Q: What does r²SCAN give for Ti2Ni3PtSi2 (Pm, monoclinic)?
A: The density of states within about 0.2 eV of the Fermi level is 0.437 states/eV per atom.

Q: What does LDA give for LiAg2Ge (Fm-3m)?
A: The density of states within about 0.2 eV of the Fermi level is 0.231 states/eV per atom and the mean Fermi velocity is 10.91 10⁵ m/s.

Task: estimate the PBEsol result for AlCuRu (Fmmm, orthorhombic) (+1.6% uniaxial strain along [001]).
Answer: density of states within about 0.2 eV of the Fermi level 0.633 states/eV per atom, energy relative to the unstrained cell 1.588 meV/atom and uniaxial stress, positive in tension 2.191 GPa

Q: What does PBEsol give for CdAu4La2Ge (R-3m, rhombohedral) (+2.4% biaxial strain in the (10-10) plane, other dimensions held) (remark: doubtful: the k-mesh, or the interpolation on it, may be too coarse)?
A: The density of states within about 0.2 eV of the Fermi level is 0.484 states/eV per atom.

Task: estimate the PBEsol result for CuTa (P4/mmm, tetragonal).
Answer: density of states within about 0.2 eV of the Fermi level 0.826 states/eV per atom, shear modulus (Hill average) 67.10 GPa, Young's modulus (Hill average) 181.8 GPa, elastic constant C11 279.6 GPa, elastic constant C12 184.8 GPa and elastic constant C13 164.7 GPa

Task: estimate the r²SCAN result for TaSi2C2Sn (Imm2, orthorhombic).
Answer: density of states within about 0.2 eV of the Fermi level 0.375 states/eV per atom

Q: What does r²SCAN give for Ge2SiC (P-4m2, tetragonal) (-1% biaxial strain in the (001) plane)?
A: The density of states within about 0.2 eV of the Fermi level is 0.053 states/eV per atom.

Task: estimate the rSCAN result for alpha-NiS (P63/mmc, hexagonal).
Answer: density of states within about 0.2 eV of the Fermi level 0.620 states/eV per atom and mean Fermi velocity 3.501 10⁵ m/s

Q: What does r²SCAN give for Hf3Nb2N5 (R-3m) (-0.5% uniaxial strain along [1-100])?
A: The density of states within about 0.2 eV of the Fermi level is 0.334 states/eV per atom, the energy relative to the unstrained cell is 0.358 meV/atom and the uniaxial stress, positive in tension is -1.921 GPa.

Task: estimate the LDA result for NiTiSi4 (Amm2, orthorhombic).
Answer: density of states within about 0.2 eV of the Fermi level 0.558 states/eV per atom

Q: What does r²SCAN give for TiNb4N5 (I4/mmm, tetragonal) (-0.5% biaxial strain in the (100) plane) (remark: doubtful)?
A: The density of states within about 0.2 eV of the Fermi level is 0.419 states/eV per atom.

Task: estimate the r²SCAN+rVV10 result for mackinawite (FeS) (P4/nmm) (on the lattice of FeSe) (remark: doubtful).
Answer: density of states within about 0.2 eV of the Fermi level 0.456 states/eV per atom, mean Fermi velocity 3.444 10⁵ m/s, shear modulus (Hill average) 20.59 GPa, Young's modulus (Hill average) 48.40 GPa, elastic constant C11 135.2 GPa and elastic constant C12 77.29 GPa

Task: estimate the LDA result for Hf4CN3 (Cmmm) (+1% biaxial strain in the (001) plane).
Answer: density of states within about 0.2 eV of the Fermi level 0.276 states/eV per atom

Q: What does PBE give for NiCo2Si6 (P-3m1, trigonal) (+2.4% uniaxial strain along [0001])?
A: The density of states within about 0.2 eV of the Fermi level is 0.244 states/eV per atom, the energy relative to the unstrained cell is 6.239 meV/atom and the uniaxial stress, positive in tension is 6.601 GPa.

Q: What does PBE give for AgMgB2 (P-6m2, hexagonal) (at 6 GPa)?
A: The density of states within about 0.2 eV of the Fermi level is 0.285 states/eV per atom and the mean Fermi velocity is 7.791 10⁵ m/s.

Q: What does MS2 give for ZrCrN2 (P4/mmm, tetragonal)?
A: The density of states within about 0.2 eV of the Fermi level is 0.316 states/eV per atom, the mean Fermi velocity is 6.220 10⁵ m/s, the spin polarisation near the Fermi level is -0.90 % and the largest spin moment on one atom is 2.457 μB.

Q: What does PBEsol give for Nb2AlLiO6 (Pmm2, orthorhombic)?
A: The density of states within about 0.2 eV of the Fermi level is 0.422 states/eV per atom.

Task: estimate the rev-vdW-DF2 result for GaBAsBi (R3m, rhombohedral).
Answer: density of states within about 0.2 eV of the Fermi level 0.382 states/eV per atom

Q: What does AM05 give for face-centered cubic Pd?
A: The density of states within about 0.2 eV of the Fermi level is 2.187 states/eV per atom and the mean Fermi velocity is 2.859 10⁵ m/s.

Experiment gives Au (Fm-3m) a shear modulus of 28.5 GPa (fcc), a Young's modulus of 80 GPa (fcc, 293 K), a C11 of 194 GPa (single crystal) and a C12 of 157 GPa (single crystal, 298 K, adiabatic).
Q: What does RPBE give for Au (Fm-3m)?
A: The density of states within about 0.2 eV of the Fermi level is 0.290 states/eV per atom, the mean Fermi velocity is 13.59 10⁵ m/s, the shear modulus (Hill average) is 19.83 GPa, the Young's modulus (Hill average) is 56.39 GPa, the elastic constant C11 is 132.8 GPa and the elastic constant C12 is 114.0 GPa.

Task: estimate the PBE result for Zr2HfC3 (I4/mmm, tetragonal) (on the lattice of HfTa2C3).
Answer: density of states within about 0.2 eV of the Fermi level 0.135 states/eV per atom, Drude plasma energy (mean over directions) 3.159 eV, Drude plasma energy (in the basal plane) 3.136 eV, Drude plasma energy (along c) 3.206 eV, resistivity times mean free path, ρλ (mean over directions) 31.70 10⁻¹⁶ Ω m² and resistivity times mean free path, ρλ (in the basal plane) 31.91 10⁻¹⁶ Ω m²

Task: estimate the WC result for L12 LuAl3 (Pm-3m) (+2% biaxial strain in the (001) plane).
Answer: density of states within about 0.2 eV of the Fermi level 0.352 states/eV per atom

Task: estimate the PW91 result for a 2D sheet of CoI2.
Answer: density of states within about 0.2 eV of the Fermi level 0.818 states/eV per atom, spin polarisation near the Fermi level 99.91 % and largest spin moment on one atom 0.898 μB

In experiments on FeCo (Pm-3m), the ordered moment is 3.05 μB (ordered CsCl type, for Fe, approximate).
Q: What does RPBE give for B2 FeCo (Pm-3m, cubic)?
A: The density of states within about 0.2 eV of the Fermi level is 0.601 states/eV per atom, the mean Fermi velocity is 3.903 10⁵ m/s, the spin polarisation near the Fermi level is -50.00 % and the largest spin moment on one atom is 2.885 μB.

Task: estimate the r²SCAN result for CuTi (P-6m2, hexagonal) (-2.4% biaxial strain in the (0001) plane).
Answer: density of states within about 0.2 eV of the Fermi level 0.909 states/eV per atom and mean Fermi velocity 3.446 10⁵ m/s

Q: What does revPBE give for a 2D sheet of SnZrSe4?
A: The density of states within about 0.2 eV of the Fermi level is 0.199 states/eV per atom.

Task: estimate the PBEsol result for Pd5CuP2As2 (Fmm2, orthorhombic).
Answer: density of states within about 0.2 eV of the Fermi level 0.606 states/eV per atom

Task: estimate the r²SCAN+rVV10 result for Pb2HgSn2Te5 (P4mm).
Answer: density of states within about 0.2 eV of the Fermi level 0.269 states/eV per atom

Q: What does rSCAN give for Fe3Mn (P4/mmm, tetragonal)?
A: The density of states within about 0.2 eV of the Fermi level is 0.636 states/eV per atom, the mean Fermi velocity is 3.450 10⁵ m/s, the spin polarisation near the Fermi level is 37.71 % and the largest spin moment on one atom is 2.473 μB.

Q: What does PBE give for NiPtGeSi (Pm, monoclinic) (-1.5% biaxial strain in the (010) plane)?
A: The density of states within about 0.2 eV of the Fermi level is 0.350 states/eV per atom, the energy relative to the unstrained cell is 3.739 meV/atom and the mean in-plane stress, positive in tension is -2.802 GPa.

Q: What does LDA give for B2NAs (P3m1, trigonal) (on the lattice of B2NP)?
A: The density of states within about 0.2 eV of the Fermi level is 0.215 states/eV per atom.

Q: What does PBE give for Al2NiCo (P2/m, monoclinic) (+0.75% biaxial strain in the (010) plane)?
A: The density of states within about 0.2 eV of the Fermi level is 0.684 states/eV per atom, the mean Fermi velocity is 3.413 10⁵ m/s, the spin polarisation near the Fermi level is -39.25 %, the largest spin moment on one atom is 0.797 μB, the energy relative to the unstrained cell is 0.966 meV/atom and the mean in-plane stress, positive in tension is 1.837 GPa.